Computed values

compound & space group & system & theory & remark & result \\
\hline
(10-10) LaCl3 surface & - & ligand transfer Cl* + Zn(C2H5)2 → C2H5* + ZnCl(C2H5), which hands C2H5 to a top La atom (originally bonded to 8 Cl), surface area of 1.96 nm² per cell & r2SCAN+rVV10 & - & Bader charge of the reacting La atom at the transition state 2.06 e; Bader charge of the reacting Cl atom at the transition state -0.73 e; Bader charge of the reacting Zn atom at the transition state 0.94 e; Bader charge of the reacting C atom at the transition state -0.41 e \\
Pb adatom on a free-standing InSe monolayer containing a single top-layer Se vacancy & - & - & rev-vdW-DF2 on r2SCAN+rVV10 geometries & not checked against measurements; assumes that the spin changes freely & barrier to pass through the sheet from where it lands (from above) 1.21 eV; barrier to pass through the sheet from where it lands (from below) 1.34 eV \\
borosilicate glass with an atomic ratio B:Si = 4:15 (modeled as Si30B8O72) & - & one HF molecule, energetically preferred site in one glass model, centered 2.69 Å from the nearest atom of the unperturbed network, closest approach H–O at 1.75 Å, guest at rest & r2SCAN+rVV10 & the glass is a bond-switching model & Bader charge of the molecule -0.04 e; bond length in the molecule 0.949 Å; largest displacement of an atom of the glass 0.14 Å; strain energy of the glass 0.07 eV \\
hydroxylated anatase TiO2(001), with 4.7 terminal OH per nm² & - & recoil ejection of Ti(OH) from the surface, entire Ti(OH) fragment knocked perpendicularly away from the surface, initially held by 4 Ti–O bonds with its Ti atom 2.25 Å lower than the highest atom, lateral cell area 1.28 nm², 0 K & RPBE on r2SCAN geometries & not checked against measurements & frozen-atom removal energy (to take neutral Ti(OH) far away with every atom frozen) 15.60 eV \\
B1 N1 & F-43m & C–O defect pair (CB–ON), charge +1, spin 1/2, about C3v symmetry, nucleus: B with 1 O at 1.53 Å and 3 N at 1.53 to 1.55 Å, 2.91 Å from the atom with the most spin, mean of 3 alike & DFT-HSE06 & - & quadrupole coupling eQVzz/h of ¹¹B 1.34 MHz; field-gradient asymmetry η 0.26; net spin on the atom (in its Voronoi cell) 0.001 electrons \\
2H-MoSe2 & - & interstitial Pd atom (Pd_i) & DD-RSH-CAM & a lower state may be missing; a further charge may be stable; this method missed its lab check & only stable charge 0.00 e \\
bare h-La2O3(0001) slab & - & reaction La* + 3 HCl(g) + TMEDA(g) → La vacancy holding 3 H + LaCl3(TMEDA)(g) (TMEDA = tetramethylethylenediamine) at a top La atom (originally bonded to 6 O), surface area of 1.20 nm² per cell & r2SCAN+rVV10 & not checked against measurements & overall reaction energy per atom removed -3.23 eV \\
monoclinic HfO2 & P21/c & In on Hf's site next to interstitial Cu, charge 0, atom: In with 7 O at 2.13 to 2.47 Å and 1 Cu at 2.46 Å, part of the defect & r2SCAN ΔSCF & such values missed their lab check, which had only other elements & core-level In 3d binding-energy shift (relative to In on Hf's site at charge -1) 0.32 eV; initial-state part of the In 3d shift (relative to In on Hf's site at charge -1) 0.43 eV; final-state (screening) part of the In 3d shift (relative to In on Hf's site at charge -1) -0.11 eV \\
amorphous Ga-Zn oxide (Ga:Zn = 5:1) & - & O atom (neighbours Ga at 1.82 Å (which has 4 O), Ga at 1.91 Å (5 O), Ga at 1.95 Å (5 O); 3.56 Å from the defect) at an O vacancy holding one H (charge -1; as H on metal; the missing O was bonded to 3 Ga; nearest metals Ga at 1.8 Å, Ga at 1.8 Å, Ga at 2.5 Å, Ga at 3.4 Å and Ga at 3.7 Å) & LAK on r2SCAN geometries & such values missed their lab check; a learned potential made the glass; metals trap two of the electrons & quadrupole coupling C_Q of ¹⁷O 4.78 MHz; field-gradient asymmetry η 0.43 \\
clean AlN(10-10) & - & ordered monolayer of the phosphonic acid C12H24F3O3P (R-PO(OH)2 → RPO3H* + H*, R = 12,12,12-trifluorododecyl, H* on a surface anion), 1-molecule cell, 3.24 molecules/nm² & optB88-vdW on rev-vdW-DF2 geometries & not checked against measurements; protons moved, so the layer isn't quite the equation's product & reaction energy per molecule (from the uncoated surface and the gas, negative if favourable) -8.06 eV \\
hydroxylated α-Al2O3(0001), with 15.3 bridging OH per nm² & - & reaction O-H* + Al(OMe)3 → O-Al(OMe)2* + MeOH (first ligand exchange), 1.37 nm² cell & rev-vdW-DF2//r2SCAN+rVV10 & r2SCAN+rVV10 missed its lab check on barriers & activation barrier (from the adsorbed state) 0.25 eV; transition-state energy (relative to the separated reactants) -2.24 eV; reverse barrier (from the adsorbed products) 0.19 eV \\
In1 P1 & - & C–C defect pair (CP–CP), charge +2, Cs symmetry, local vibrational mode: the highest of 5, mainly a stretch of C-C & PBEsol at r2SCAN's lattice & - & harmonic wavenumber (64-site cell, one k-point) 1824 cm-1 \\
Gd-doped monoclinic Hf0.25Zr0.75O2 (P21/c) with Gd on 6.25% of cation sites and charge-compensating vacancies on 1.56% of O sites & - & zero external stress, random alloy modelled by one Zr23Hf7Gd2O63 SQS & r2SCAN+rVV10 & - & effective coordination number of O 3.4; mean bond length of O 2.142 Å \\
the reaction Nb(CH3)3Cl2* → Nb(CH3)2Cl2* + CH3* on Si-terminated NbSi2(10-12) precovered with 7.8 Cl per nm² & - & 1.53 nm² cell & optB88-vdW//rev-vdW-DF2 & the same calculation in rev-vdW-DF2 missed its lab check on clean surfaces' barriers; the layer has a lower arrangement that the search missed; the surface itself rearranges; DFT didn't follow the whole path; it binds differently on the clean surface & energy of the transition state less that on the clean surface, both relative to the gas 1.47 eV \\
TiN(001)/HfO2(010)/TiN(001) heterostructure with HfO2 in the monoclinic phase & - & interstitial H (4.2 Å into the monoclinic HfO2(010) from the electrode's outer plane; nearest its centre are H at 0.0 Å, Hf at 2.0 Å and Hf at 2.0 Å) in a stack & PBEsol on r2SCAN geometries & atoms' shifts narrowly missed their lab check; one small model of the interface; the stack has a lower, rebuilt form; includes a wider rearrangement of the stack; atoms move off their sites & initial-state Hf 4f binding-energy shift caused by the defect (one atom 2.0 Å from the defect's centre, the lower in value of 2 sorts there) -0.29 eV; initial-state Hf 4f binding-energy shift caused by the defect (one atom 2.0 Å from the defect's centre, the higher in value of 2 sorts there) 0.57 eV; initial-state O 1s binding-energy shift caused by the defect (one atom 2.4 Å from the defect's centre) 0.15 eV; initial-state O 1s binding-energy shift caused by the defect (one atom 2.6 Å from the defect's centre, the 3rd highest in value of 3 sorts there) -0.45 eV; initial-state O 1s binding-energy shift caused by the defect (one atom 2.6 Å from the defect's centre, the 2nd highest in value of 3 sorts there) -0.22 eV; initial-state O 1s binding-energy shift caused by the defect (one atom 2.6 Å from the defect's centre, the highest in value of 3 sorts there) 0.54 eV \\
the aqueous cleavage of the Si-O bond of Si(OH)F2-OSi(OH)3 (a cluster model of SiO2) by HF with H3PO4 & - & 3 further explicit waters, etchant at 1 mol/L, its parts already together, associative path & LC-ωPBE-D3(BJ)/SMD//B3LYP-D4 & this method missed its lab check; the change with temperature is unreliable & log10 of the Eyring rate per bond in s⁻¹ (80 °C, 1 mol/L of preassociated etchant) 4.8; log10 of the Eyring rate per bond in s⁻¹ (160 °C, 1 mol/L of preassociated etchant) 4.2 \\